DFT (r2SCAN) predicts that TaRhGe (P-6m2) has a number of electrons in occupied 4p states per Ge atom of 2.9 and a DOS-weighted average of E − E_F over occupied Ge 4p states of -4.42 eV.
DFT (r2SCAN) gives ZrCo6Sn6 (No. 191) a number of electrons in occupied 5p states per Sn atom of 2.9 and a DOS-weighted average of E − E_F over occupied Sn 5p states of -4.02 eV.
DFT (r2SCAN) gives Zn4Si2O7(OH)2·H2O (Imm2) a number of electrons in occupied 2p states per O atom of 5.3 and a centre of gravity of the occupied O 2p states with respect to the top of the valence band of -2.88 eV.
r2SCAN+U predicts that Cs2RbCu2F7 (No. 139) has a number of electrons in occupied 5p states per Cs atom of 5.9, a centre of gravity of the occupied Cs 5p states with respect to the top of the valence band of -6.51 eV, a number of electrons in occupied 4p states per Rb atom of 6.0, a centre of gravity of the occupied Rb 4p states with respect to the top of the valence band of -8.15 eV, a number of electrons in occupied 3d states per Cu atom of 9.1 and a centre of gravity of the occupied Cu 3d states with respect to the top of the valence band of -3.50 eV.
DFT (r2SCAN) gives Pd4Pt4Ag (I4/mmm) a number of electrons in occupied 4d states per Pd atom of 9.3, a DOS-weighted average of E − E_F over occupied Pd 4d states of -2.55 eV, a number of electrons in occupied 5d states per Pt atom of 9.0, a DOS-weighted average of E − E_F over occupied Pt 5d states of -3.03 eV, a number of electrons in occupied 4d states per Ag atom of 9.8 and a DOS-weighted average of E − E_F over occupied Ag 4d states of -4.18 eV.
r2SCAN+rVV10 predicts that mackinawite (FeS) has a number of electrons in occupied 3d states per Fe atom of 6.5, a centre of gravity of the occupied Fe 3d states with respect to the top of the valence band of -3.08 eV, a number of electrons in occupied 3p states per S atom of 4.7 and a centre of gravity of the occupied S 3p states with respect to the top of the valence band of -4.30 eV.
DFT (r2SCAN) predicts that La2Co3Al9 (C2/c) has a number of electrons in occupied 3p states per Al atom of 2.1 and a DOS-weighted average of E − E_F over occupied Al 3p states of -3.17 eV.
DFT (r2SCAN) gives LaY2In (No. 71) a number of electrons in occupied 5d states per La atom of 2.3, a DOS-weighted average of E − E_F over occupied La 5d states of -1.16 eV, a number of electrons in occupied 4f states per La atom of 0.1, a DOS-weighted average of E − E_F over occupied La 4f states of -0.76 eV, a number of electrons in occupied 4d states per Y atom of 1.9 and a DOS-weighted average of E − E_F over occupied Y 4d states of -0.98 eV.
DFT (r2SCAN) gives Cu2SiTe2Se (No. 36) a number of electrons in occupied 3d states per Cu atom of 9.8, a centre of gravity of the occupied Cu 3d states with respect to the top of the valence band of -2.39 eV, a number of electrons in occupied 3p states per Si atom of 2.4, a number of electrons in occupied 5s states per Te atom of 1.8, a centre of gravity of the occupied Te 5s states with respect to the top of the valence band of -11.82 eV and a number of electrons in occupied 5p states per Te atom of 4.5.
r2SCAN+rVV10 gives C20H11Cl2F3N4 (No. 2) a number of electrons in occupied 2p states per C atom of 2.6, a centre of gravity of the occupied C 2p states with respect to the top of the valence band of -5.35 eV, a number of electrons in occupied 1s states per H atom of 0.7, a centre of gravity of the occupied H 1s states with respect to the top of the valence band of -6.21 eV, a number of electrons in occupied 2p states per N atom of 3.2 and a centre of gravity of the occupied N 2p states with respect to the top of the valence band of -4.31 eV.
DFT (r2SCAN) predicts that Y2CoNi3Ga4 (No. 115) has a number of electrons in occupied 4s states per Ga atom of 1.2, a DOS-weighted average of E − E_F over occupied Ga 4s states of -6.83 eV, a number of electrons in occupied 4p states per Ga atom of 2.4 and a DOS-weighted average of E − E_F over occupied Ga 4p states of -2.91 eV.
r2SCAN+rVV10 predicts that NaPb2BiSe4 (No. 10) has a number of electrons in occupied 6s states per Pb atom of 1.9, a centre of gravity of the occupied Pb 6s states with respect to the top of the valence band of -7.33 eV, a number of electrons in occupied 6p states per Pb atom of 1.6, a number of electrons in occupied 6s states per Bi atom of 2.0, a centre of gravity of the occupied Bi 6s states with respect to the top of the valence band of -10.74 eV and a number of electrons in occupied 6p states per Bi atom of 2.3.